Computed values

Calculations on a nearest-neighbor O_C–As_Si pair in 4H-CSi (4H polytype, charge +1, Cs symmetry, atom: the defect's O, with 3 Si as neighbours) with HSE06 at r2SCAN's lattice yield a highest local vibrational mode (LVM) frequency with only this atom allowed to move of 549 cm⁻¹.